## Nb$_2$NiMg$_3$O$_9$ in #150
r2SCAN results
surface energy weighted by Wulff facet area fractions: 1.26 J m⁻²
relative area of the most exposed facet family in the Wulff construction: 46 %
equilibrium crystal shape (ECS) flatness: 1.05
elongation of the Wulff shape: 1
sphericity of the Wulff shape: 0.92
formation energy ΔE$_f$ for a 5 nm crystallite: -2.634 eV per atom

## Cu$_3$La$_4$Si$_3$I in #187
r2SCAN results
formation enthalpy: -0.82 eV per atom

## TcHg$_{10}$PbSe$_4$S$_8$ in #1
r2SCAN+rVV10 results
density: 7.49 g/cm^3
energy relative to competing phases: 176 meV atom⁻¹
atomization energy per atom: 2.35 eV per atom

## Zn3(BO3)2 in R-3c, (11-26) surface
r2SCAN results
ionization potential (IP): 6.30 eV

## NiNdSi$_2$ in #63
r2SCAN results
density: 6.27 g/cm^3
energy relative to competing phases: -32 meV atom⁻¹
DOS at E$_F$: 0.40 per eV per atom

## CdCaSrF$_6$ in #164
HSE06 results
calculated minimum direct band gap: 6.50 eV
calculated fundamental gap including spin–orbit effects: 6.00 eV

## Co$_2$TiScSi$_2$ in #11
r2SCAN results
G: 90 GPa
modulus of elasticity in tension: 224 GPa

## TiHf$_2$O$_6$ in #15
HSEsol results
total magnetic moment per atom: 0.00 μB/atom

## WTl$_2$O$_6$ in #60
HSE06 results
formation enthalpy: -1.24 eV per atom

## W$_2$HgSe$_2$S$_2$ in #194
r2SCAN results
density: 8.73 g/cm^3
energy relative to competing phases: 21 meV atom⁻¹
atomization energy per atom: 4.54 eV per atom

## K$_3$BaC$_4$N$_5$O$_3$ in #1
HSE06 results
calculated minimum direct band gap: 4.07 eV
calculated fundamental gap including spin–orbit effects: 4.07 eV

## Zr$_6$Y$_6$N$_{11}$ in #12
r2SCAN results
average volume per atom: 13.9 Å³/atom

## YLu$_3$O$_6$ in #146
an estimate of Ce³⁺'s light (r2SCAN+U ΔSCF and a learned potential's force constants) results
predicted Stokes shift ΔS of the Ce³⁺ activator: 0.83 eV
estimated spectral width of each of the two luminescence bands of trivalent cerium at room temperature: 371 meV

## Ti$_5$Si$_3$O (0001) in #193
r2SCAN results
surface formation energy: 2.15 J m⁻²

## FeRh2O4 in I41/amd
r2SCAN+U results
total magnetic moment per atom: 0.00 μB/atom

## Rh$_3$NiO$_8$ in #47
r2SCAN results
total magnetic moment per atom: 0.02 μB/atom

## Zn$_3$HfSr in #166
r2SCAN+rVV10 results
average volume per atom: 22.8 Å³/atom

## Bi$_4$Ti$_6$KSb$_4$ (0001) in #191
r2SCAN+rVV10 results
E$_{vac}$ − E$_F$: 2.93 eV

## Zr$_6$CsC$_4$Sb$_3$ in #166
r2SCAN results
density: 5.97 g/cm^3
energy relative to competing phases: 5 meV atom⁻¹
atomization energy per atom: 6.11 eV per atom
DOS at E$_F$: 0.13 per eV per atom

## Zr2O3 in P-4m2, compare: mixture
LDA results
DFT-LDA bandgap E$_g$: 0.00 eV

## Ag$_{31}$AuS$_8$O$_{32}$Te$_8$ in #146
HSEsol results
calculated fundamental gap including spin–orbit effects: 1.55 eV
density: 6.76 g/cm^3
energy relative to competing phases: -2 meV atom⁻¹

## CoNiO$_2$ in #166
r2SCAN+U results
bulk modulus B: 204 GPa

## SnSiO$_2$F$_4$ in #67
r2SCAN+rVV10 results
total magnetic moment per atom: 0.00 μB/atom

## Ba11SrLu23AgO48 in P1
r2SCAN results
formation enthalpy: -3.42 eV per atom